DFT results

Crystal & System & Method & Remark & Result \\
\hline
the second transition state in the aqueous cleavage of the Ge-Cl bond of Ge(OH)3-Cl by acid hydrolysis with H3O⁺ & 3 further explicit waters, etchant at 1 mol/L, associative path; at this point: 2 H transfers & B3LYP-D4/C-PCM & - & Ge–Cl_LG distance (LG: leaving group) 2.415 angstrom; absolute value of the imaginary frequency 542 cm^-1 \\
α-cristobalite SiO2(101) with 4.9 single silanols per nm² & O atom (in C2H8NOSi; bonded to H and Si; accepting an H bond from O, donating an H bond to O) of the adsorbed product of the step O-SiH(NMe2)2* + H2O → O-SiH(NMe2)(OH)* + HNMe2 (earlier: SiH(NMe2)3 binds at O-H and loses NMe2 as HNMe2), coverage 0.61 per nm² & PBEsol ΔSCF on r2SCAN+rVV10 geometries & not checked against measurements; the product may have lower forms & O 1s BE shift from O with 2 bonded H neighbors in H$_2$O vapor -1.56 eV \\
anatase titanium(IV) oxide & V$_{Ti}$–H$_{i}$ complex, in the q = -3 charge state & DFT (r2SCAN) & - & Bader atomic charge at a single Ti site (distance to defect centre: 4.3 Å) 2.29 e \\
amorphous Al$_2$O$_3$ surface with an OH density of 7.2 nm⁻² & reaction [C5H7O2]* + MoO2Cl2 → Cl* + [C5H7O2]MoO2Cl* at a full inhibitor layer of acetylacetone (enol) (bound by Hacac + OH* → C5H7O2* + H2O; 3.6 per nm²), less one molecule per cell,, 1.11 nm² periodic slab, gas held at 10 Pa & transition-state theory on optB88-vdW//r2SCAN+rVV10 & not checked against measurements; a surface atom is drawn up, over an unknown barrier; from a constrained structure, not a true saddle; one patch of a glass that a learned potential made; the product can fall back, so it assumes a further step that takes 1 s; the slab has a lower form; the top may be a constrained point on the way into the layer; with estimated vibrations & log10 of the net turnover frequency in s⁻¹ at 250 °C, neglecting competing reactions -11.5; log10 of the net turnover frequency in s⁻¹ at 400 °C, neglecting competing reactions -12.0; log10 of the net turnover frequency in s⁻¹ at 550 °C, neglecting competing reactions -12.2 \\
tetragonal strontium titanium trioxide & point defect V$_{Ti}$, charge -4, atom: O with 1 Ti at 1.78 Å and 4 Sr at 2.58 to 2.66 Å, 2.1 Å from the defect & HSE06 ΔSCF on r2SCAN geometries & such values missed their lab check & O 1s XPS chemical shift vs. the equivalent site in the defect-free crystal -0.56 eV; O 1s BE shift referenced to the mean over O sites in the pristine host -0.56 eV \\
gas-phase reaction Sn(OiPr)2 → SnH(OiPr) + Me2CO & - & transition-state theory on PBE0-D3(BJ) & not checked against measurements; the saddle lies below the separated products & log10(k∞/s⁻¹) at 200 °C 1.4; log10(k∞/s⁻¹) at 300 °C 3.6; log10(k∞/s⁻¹) at 400 °C 5.1 \\
C2H2 adsorbed on Ru(0001) & - & r2SCAN+rVV10//rev-vdW-DF2 & the same calculation in rev-vdW-DF2 missed its lab check & ΔE$_{ads}$ (negative for stable adsorption) -3.50 eV; formation energy ΔE$_f$ with respect to gaseous CH$_4$ and H$_2$ 1.41 eV \\
OH-terminated amorphous HfO$_2$ (6.7 OH nm⁻²) & O atom (in CH3O3S; bonded to S, and to Hf of the surface; one of 2 alike) of reacted MeSO3H (split into CH3O3S (on Hf) and H (on O)), 0.84 nm⁻² coverage & r2SCAN on r2SCAN+rVV10 geometries & one small patch, and a learned potential made the glass; other products may be lower & O Bader charge (ground state) -1.39 e; q$_{Bader}$(O) with the core hole (hole charge included) -0.80 e; Bader electron gain ΔN of the adsorbate in response to core ionization (overestimates the transferred charge) 0.15; peak-to-peak variation of the initial-state oxygen 1s shift among like atoms 0.07 eV \\
Gd- and F-doped o-ZrO$_2$ (Pca2₁), Gd on 6.25% of cation sites and F on 3.12% of anion sites & fully relaxed, one Zr$_{30}$Gd$_2$O$_{62}$F$_2$ SQS, uniform shift-across (SA) switching path through Pbcm, O passing through the cation planes & HSE06 on r2SCAN+rVV10 geometries & not checked against measurements & polarization switching barrier 166.9 meV per formula unit \\
W (110), bare & HfCl4 adsorbed on a full inhibitor layer of 1,2-ethanedithiol (bound by ethanedithiol → C2H4* + 2 S* + H2; 2.0 per nm²), less one molecule per cell,, 1.48 nm² supercell & optB88-vdW//r2SCAN+rVV10 & not checked against measurements & adsorption energy for molecular (undissociated) adsorption, negative if favourable -1.94 eV \\
zinc-blende gallium monoarsenide & V$_{As}$–V$_{Ga}$ complex, charge -1, spin 1/2, about Cs symmetry, nucleus: As with 4 Ga at 2.45 to 2.47 Å, 2.47 Å from the atom with the most spin & r2SCAN on HSE06 geometries & this charge is never the stable one; the isotropic part lacks core polarization; in a test radical the isotropic part was over 25% off the all-electron value & A$_{iso}$(⁷⁵As) 72.8 MHz; ⁷⁵As anisotropic HFCC (A∥ − A$_{iso}$)/2 17.7 MHz \\
interstitial O at the Σ75 (3 $\bar{4}$ 0)/(2 $\bar{1}$1 10) 52.2° asymmetric grain boundary in CsCl-type RuAl & position 41 in the MLIP stability order of 127 sites (most stable = 1), coverage of 0.75 solute atoms per nm² & RPBE & not checked against measurements & segregation energy ΔE$_{seg}$ from the energetically preferred site in bulk RuAl (negative = attractive) -0.47 eV \\